{"formula": "Cu2SiO3", "sg": "Cmc2_1", "case": "ε_biax = -0.8% in the (100) plane", "xc": "HSE06+D3(BJ)", "average volume per atom [Å³/atom]": 12.5}